* MgCo₂B₂ (space group I4/mmm): HSE06 hybrid DFT density of states within about 0.2 eV of the Fermi level 0.120 states/eV per atom, shear modulus (Hill average) 116.5 GPa, Young's modulus (Hill average) 288.6 GPa, elastic constant C11 323.4 GPa, elastic constant C12 127.9 GPa, elastic constant C13 119.4 GPa
* HfZrSe₂Te₂ (space group C2/m): HSE06+D3(BJ) density of states within about 0.2 eV of the Fermi level 0.088 states/eV per atom
* HfMnC (space group P-62m), -2.4% biaxial strain parallel to (0001), zero out-of-plane strain: DFT-LDA density of states within about 0.2 eV of the Fermi level 0.592 states/eV per atom
* Sn₄GeSi₃ (space group Cm), +1.6% biaxial strain parallel to (001), zero out-of-plane strain: DFT (PBEsol) density of states within about 0.2 eV of the Fermi level 0.067 states/eV per atom, energy relative to the unstrained cell 5.298 meV/atom, mean in-plane stress, positive in tension 2.035 GPa
* Cs₂TcFCl₅ (space group I4mm): r2SCAN+SOC density of states within about 0.2 eV of the Fermi level 1.422 states/eV per atom
* AlPbSb (space group P-3m1): BLYP density of states within about 0.2 eV of the Fermi level 0.224 states/eV per atom
* NbMoRuCo (space group F-43m): MN15-L density of states within about 0.2 eV of the Fermi level 0.976 states/eV per atom, mean Fermi velocity 3.013 10⁵ m/s, spin polarisation near the Fermi level -2.40 %, largest spin moment on one atom 2.238 μB
* Hf2Cu6C (space group Fm-3m): DFT-LDA density of states within about 0.2 eV of the Fermi level 0.825 states/eV per atom
* GaB₄P₅ (space group R3m), -1.5% isotropic strain within the (0001) plane: AM05 density of states within about 0.2 eV of the Fermi level 0.103 states/eV per atom
* TaIr3 (space group I4/mmm): rev-vdW-DF2 density of states within about 0.2 eV of the Fermi level 0.551 states/eV per atom
* Ba₂Ag₃Se₂Te₂ (space group I4/mmm): vdW-DF-cx density of states within about 0.2 eV of the Fermi level 0.153 states/eV per atom
* HfMnCoRh (space group F-43m): DFT (PBEsol) density of states within about 0.2 eV of the Fermi level 0.531 states/eV per atom, mean Fermi velocity 3.112 10⁵ m/s, spin polarisation near the Fermi level 3.40 %, shear modulus (Hill average) 60.17 GPa, Young's modulus (Hill average) 162.9 GPa, elastic constant C11 228.3 GPa